{"compound": "NiNbHf", "space_group": "Ima2", "method": "SevenNet-0 (machine-learned potential)", "volume [Å³/atom]": 16.8}
{"compound": "HgMg3Te4", "space_group": "P-43m", "method": "r2SCAN", "volume [Å³/atom]": 34.2}